Computed values

KPbP (P63mc)
functional: r²SCAN+rVV10
CBM effective mass: 0.18 m0

RbSr2BiO5 (Immm)
functional: r²SCAN shifted to the HSE06 gap
static refractive index n(0): 1.91
high-frequency dielectric constant ε∞: 3.63
RI at 589 nm: 1.96
long-wavelength birefringence: 0.075
birefringence at a wavelength of 589 nm: 0.082
Abbe number: 19